Calculated properties

Q: What does DFT-PBEsol give for Eu-doped, O-deficient tetragonal HfO2 (P42/nmc) with Eu on 6.25% of cation sites and compensating vacancies on 1.56% of O sites (σ = 0, single SQS configuration, Hf30Eu2O63) (remark: not checked against measurements; the tetragonal cell is distorted, and is tetragonal only on average; the cell is held, and may deform if free)?
A: The ⟨ε_∞⟩ is 5.12.

Task: estimate the r²SCAN+rVV10 result for Gd-doped, O-deficient tetragonal Hf0.5Zr0.5O2 (P42/nmc) with Gd on 6.25% of cation sites and compensating vacancies on 1.56% of O sites (lattice-matched to the polar phase's (111) plane under -2% biaxial strain, own minimum-energy orientation, cation disorder from a single Hf15Zr15Gd2O63 SQS) (remark: not checked against measurements; the tetragonal cell is distorted, and is tetragonal only on average).
Answer: ⟨ε_∞⟩ 4.82

Task: estimate the DFT (LDA) result for tetragonal (P42/nmc) HfO2 with Mg on 3.12% of the cation sites and compensating vacancies on 1.56% of the O sites (clamped to the polar phase's (111) plane at -1% biaxial strain, in its own lowest orientation, one quasi-random Hf31MgO63 cell) (remark: not checked against measurements; the tetragonal cell is distorted, and is tetragonal only on average).
Answer: ⟨ε_∞⟩ 5.10

Q: What does r²SCAN+rVV10 give for the P21/c monoclinic phase of HfO2 with Mn dopants at 9.38% of cation sites and charge-neutralizing O vacancies at 4.69% of sites (σ = 0, single SQS configuration, Hf29Mn3O61) (remark: not checked against measurements)?
A: The ⟨ε_∞⟩ is 4.52.